PBE predicts that a Sn<sub>3</sub>Bi<sub>2</sub>(0001) slab [P-3m1, trigonal] (7.0 Å slab) has a surface formation energy of 0.14 J m⁻².
optB88-vdW gives a 2H-copper aluminum dioxide(11-20) slab [P6<sub>3</sub>/mmc, hexagonal] (4.3 Å slab) (remark: doubtful: it includes the strain energy of another functional's geometry) a surface formation energy of 1.85 J m⁻².